Calculated properties

gas-phase reaction PtF6 → PtF5 + F by PBE0-D3(BJ) (remark: spin-orbit coupling is treated only roughly) → initial-state Pt-F bond length for the ligand that is lost 1.853 Å, total Wiberg-Mayer bond order to the leaving ligand 0.61, relaxed stretching force constant of the bond being broken 483 N/m, Bader charge of the leaving ligand in the reactant -0.44 e, electronic dissociation energy to frozen fragments 222 kJ mol⁻¹